First-principles data

PET-OMat-S (machine-learned potential) run on monoclinic ordered PbSnSe₀.₅Te₁.₅ (space group #12), (010) surface plane, 4.4 Å thin film finished: surface energy per unit area = 0.14 J/m²
DD-RSH-CAM run on hexagonal Pb₇F₁₂Cl₂ (space group #174), neutral F vacancy defect (v_F) (7-fold site), supercell of 42 atoms finished: calculated maximum bandgap in the neighbourhood of the Fermi energy = 3.414 eV, calculated highest occupied to lowest unoccupied eigenvalue gap = 2.165 eV, total spin moment per cell = 1 μ_B, maximum local spin moment = 0.127 μ_B
vdW-DF2 run on monoclinic Zr₂Pt₂Ga (space group #15), (010) surface plane, 11.2 Å thin film finished: workfunction = 4.21 eV
r²SCAN run on monoclinic Zr₄NiS₈ (space group #12), neutral interstitial C atom (Cᵢ), 26-atom supercell, elemental reference states finished: ΔEf = 5.19 eV